HfO<sub>2</sub>:(Mg,W) in the polar Pca2₁ phase, on 6.25% and 6.25% of cation sites respectively (mechanically free, single Hf<sub>28</sub>Mg<sub>2</sub>W<sub>2</sub>O<sub>64</sub> SQS, monodomain, long axis as 1, polarization as 3, sign of P taken from the fluorite reference) was studied in r2SCAN+rVV10 (remark: not checked against measurements), where its piezoelectric constant e33 equals -1.47 C/m², its piezoelectric constant e31 equals -2.06 C/m², its piezoelectric constant e32 equals -1.48 C/m², its piezoelectric constant e15 equals -0.32 C/m² and its piezoelectric constant e24 equals 0.64 C/m².
polar orthorhombic HfO<sub>2</sub> (space group 29) with cation-site La at 6.25% and compensating O vacancies on 1.56% of the O sublattice (single-domain (001) epitaxial film at 0% in-plane biaxial strain, single Hf<sub>30</sub>La<sub>2</sub>O<sub>63</sub> SQS, 1 ∥ long axis, 3 ∥ polarization defined relative to the fluorite phase) was studied in LDA (remark: not checked against measurements), where its piezoelectric constant e33 equals -1.53 C/m², its piezoelectric constant e31 equals -1.27 C/m², its piezoelectric constant e32 equals -1.40 C/m², its piezoelectric constant e15 equals -0.19 C/m² and its piezoelectric constant e24 equals 0.65 C/m².
Within r2SCAN+rVV10, polar orthorhombic (Pca21) HfO2 with Y on 12.5% of the cation sites and compensating vacancies on 3.12% of the O sites, with the dopants filling adjacent cation planes in turn, normal to the polar phase's b axis (stress-free, Hf28Y4O62 cell, single domain, axis 1 the long one and 3 along the polarization as counted from fluorite) (remark: not checked against measurements) is found to have a piezoelectric constant e33 of -1.05 C/m², a piezoelectric constant e31 of -0.97 C/m², a piezoelectric constant e32 of -1.26 C/m², a piezoelectric constant e15 of 0.00 C/m² and a piezoelectric constant e24 of 0.55 C/m².
HfO<sub>2</sub>:(Y,W) in the polar Pca2₁ phase, on 6.25% and 3.12% of cation sites respectively (mechanically free, single Hf<sub>29</sub>Y<sub>2</sub>WO<sub>64</sub> SQS, monodomain, long axis as 1, polarization as 3, sign of P taken from the fluorite reference) was studied in PBEsol (remark: not checked against measurements), where its piezoelectric constant e33 equals -1.38 C/m², its piezoelectric constant e31 equals -1.69 C/m², its piezoelectric constant e32 equals -1.45 C/m², its piezoelectric constant e15 equals -0.23 C/m² and its piezoelectric constant e24 equals 0.69 C/m².
polar orthorhombic (Pca21) Hf0.25Zr0.75O2 with Ga on 6.25% of the cation sites and compensating vacancies on 1.56% of the O sites (stress-free, one quasi-random Zr23Hf7Ga2O63 cell, single domain, axis 1 the long one and 3 along the polarization as counted from fluorite) was studied in LDA (remark: not checked against measurements), where its piezoelectric constant e33 equals -1.28 C/m², its piezoelectric constant e31 equals -0.53 C/m², its piezoelectric constant e32 equals -1.53 C/m², its piezoelectric constant e15 equals -0.10 C/m² and its piezoelectric constant e24 equals 1.06 C/m².
Within PBEsol, polar orthorhombic (Pca21) ZrO2 with Zn on 3.12% of the cation sites and compensating vacancies on 1.56% of the O sites ((001) film at +2% biaxial strain, one quasi-random Zr31ZnO63 cell, single domain, axis 1 the long one and 3 along the polarization as counted from fluorite) (remark: not checked against measurements) is found to have a piezoelectric constant e33 of -1.98 C/m², a piezoelectric constant e31 of -2.75 C/m², a piezoelectric constant e32 of -2.09 C/m², a piezoelectric constant e15 of -0.51 C/m² and a piezoelectric constant e24 of 0.59 C/m².
polar orthorhombic (Pca21) HfO2 with Y on 6.25% of the cation sites and H on 3.12% of the anion sites (stress-free, one quasi-random Hf30Y2O62H2 cell, single domain, axis 1 the long one and 3 along the polarization as counted from fluorite) was studied in r2SCAN (remark: not checked against measurements), where its piezoelectric constant e33 equals -1.22 C/m², its piezoelectric constant e31 equals -1.67 C/m², its piezoelectric constant e32 equals -1.40 C/m², its piezoelectric constant e15 equals -0.25 C/m² and its piezoelectric constant e24 equals 0.58 C/m².
polar orthorhombic Hf<sub>0.5</sub>Zr<sub>0.5</sub>O<sub>2</sub> (space group 29) with cation-site Ba at 6.25% and compensating O vacancies on 3.12% of the O sublattice (single-domain (001) epitaxial film at 0% in-plane biaxial strain, single Hf<sub>15</sub>Zr<sub>15</sub>Ba<sub>2</sub>O<sub>62</sub> SQS, 1 ∥ long axis, 3 ∥ polarization defined relative to the fluorite phase) was studied in LDA (remark: not checked against measurements), where its piezoelectric constant e33 equals -1.77 C/m², its piezoelectric constant e31 equals -1.17 C/m², its piezoelectric constant e32 equals -1.91 C/m², its piezoelectric constant e15 equals -0.19 C/m² and its piezoelectric constant e24 equals 0.55 C/m².
Within HSE06, wurtzite ZnO with Sn on 2.08% of the cation sites and compensating vacancies on 2.08% of the cation sites (stress-free, one quasi-random Zn46SnO48 cell, single domain) (remark: not checked against measurements) is found to have a piezoelectric constant e33 of 1.29 C/m², a piezoelectric constant e31 of -0.47 C/m², a piezoelectric constant e15 of -0.40 C/m² and a piezoelectric constant e31,f of a clamped film of -1.11 C/m².
wurtzite ZnO alloyed with Cd at 8.33% of the cation sites ((0001) film, +1% biaxial strain, one Zn<sub>44</sub>Cd<sub>4</sub>O<sub>48</sub> SQS, single-domain) was studied in PBEsol (remark: not checked against measurements; the gap is narrow, which makes responses unsure), where its piezoelectric constant e33 equals 1.42 C/m², its piezoelectric constant e31 equals -0.56 C/m², its piezoelectric constant e15 equals -0.46 C/m² and its piezoelectric constant e31,f of a clamped film equals -1.35 C/m².
wurtzite ZnS with Cd on 4.17% of the cation sites (stress-free, one quasi-random Zn46Cd2S48 cell, single domain) was studied in HSE06 (remark: not checked against measurements), where its piezoelectric constant e33 equals 0.17 C/m², its piezoelectric constant e31 equals -0.14 C/m², its piezoelectric constant e15 equals -0.10 C/m² and its piezoelectric constant e31,f of a clamped film equals -0.19 C/m².
the polar Pca2₁ phase of Hf<sub>0.5</sub>Zr<sub>0.5</sub>O<sub>2</sub> with 12.5 cat.% Y and F on 6.25% of anion sites (mechanically free, single Hf<sub>14</sub>Zr<sub>14</sub>Y<sub>4</sub>O<sub>60</sub>F<sub>4</sub> SQS, monodomain, long axis as 1, polarization as 3, sign of P taken from the fluorite reference) was studied in PBEsol (remark: not checked against measurements), where its piezoelectric constant e33 equals -1.24 C/m², its piezoelectric constant e31 equals -1.32 C/m², its piezoelectric constant e32 equals -1.33 C/m², its piezoelectric constant e15 equals -0.20 C/m² and its piezoelectric constant e24 equals 0.65 C/m².